According to DFT-HSE06, an antimony-for-silicon substitution (Sb_Si) (site 2 of 2) in Lu1 Nb1 O8 Si2 (I-4) (1 in every 8 substituted) (remark: doubtful: it includes the strain energy of another functional's geometry) has a substitution energy E_sub of 7.06 eV. At the DFT-HSE06 level, the (100) facet of Ba1 Cr1 S2 (P4/nmm) (film thickness 4.5 Å) shows a maximum spin magnetic moment on a single atom of 3.454 Bohr magnetons. According to AM05, the (010) surface of PdZn5 (Cmmm) (17.3 Å film) has an E_vac − EF of 3.39 eV. At the SevenNet-0 (machine-learned potential) level, Ag1 Al1 Ga2 La1 (I-4m2) shows an enthalpy of formation of -0.51 eV atom⁻¹. According to DFT-PBEsol, Ir substituting for Co (next to 3 Ga and 6 Zr) in Zr3Co2Ga4 (P-6) (1 in 6) has a substitution energy E_sub of -0.65 eV. At the DFT-PBEsol level, B4 Fe3 (Immm) shows a frequency of the lowest Γ-point optical mode (negative values denote imaginary frequencies) of 147.8 cm⁻¹. According to PET-OMat-S (machine-learned potential), Sb5 Sc4 Ti1 (I4/mmm) has a bulk modulus B0 of 67 GPa. At the DFT-r2SCAN level, a neutral missing indium atom (v_In) (site 2 of 5) in Ag3 In5 Sn1 (Cm) (27-atom supercell) shows an average displacement of first-nearest-neighbor atoms away from the defect site of -0.090 angstrom and a maximum atomic displacement in the host lattice of 0.404 angstrom.